First-principles data

Calculations on AcMgSnH [P3m1, trigonal] with HSE06 yield a theoretical VBM–CBM gap of 1.0 eV.